At the r2SCAN+rVV10 level, the etch step (*O)3SiCl + H2O(g) → (*O)2SiCl(OH) + *OH (H2O breaking the Si-O back bond) on α-cristobalite SiO2(101) with 4.9 single silanols per nm² (1.63 nm² cell) shows a Si-O distance at the transition state (a bond that the reaction forms) of 1.75 Å, a O-H distance at the transition state (a bond that the reaction forms) of 1.31 Å, a scissile O–H bond length in the transition structure of 1.14 angstrom, a scissile Si–O bond length in the transition structure of 2.02 angstrom and a lower bound on the imaginary frequency of the transition state of 829 1/cm.
At the r2SCAN+rVV10 level, the etch step (*N)2(*NH)SiF + H2O(g) → (*N)(*NH)SiF(OH) + *NH (H2O breaking the Si-N back bond (to *N)) on NH2/NH-terminated β-Si3N4(0001) (6.0 and 6.0 nm⁻², respectively) (1.50 nm^2 surface supercell) shows a silicon-oxygen distance in the transition-state geometry, for the bond that forms of 1.87 angstrom, a nitrogen-hydrogen distance in the transition-state geometry, for the bond that forms of 1.26 angstrom, a r(O-H) at the TS, bond broken of 1.33 angstrom, a r(Si-N) at the TS, bond broken of 1.89 angstrom and a lower bound on the imaginary frequency of the transition state of 1247 1/cm.
According to r2SCAN+rVV10, the etch step (*Si)2(*SiH)Si(OH) + H2O(g) + H2O(g) → (*Si)(*SiH)Si(OH)2 + *SiH + H2O(g) (H2O breaking the Si-Si back bond, with a second H2O as the proton's relay) on Si(100) 2×1 with both atoms of every dimer bearing one H (1.18 nm^2 surface supercell) has a silicon-oxygen distance in the transition-state geometry, for the bond that forms of 1.71 angstrom, an oxygen-hydrogen distance in the transition-state geometry, for the bond that forms of 1.03 angstrom, a silicon-hydrogen distance in the transition-state geometry, for the bond that forms of 1.87 angstrom, a r‡(O-H), shorter of two cleaved bonds of 1.16 angstrom, an O-H distance at the transition state, a bond that the reaction breaks, longer of two of 1.45 angstrom and a Si-Si interatomic distance at the saddle point, a bond the reaction breaks of 3.41 angstrom.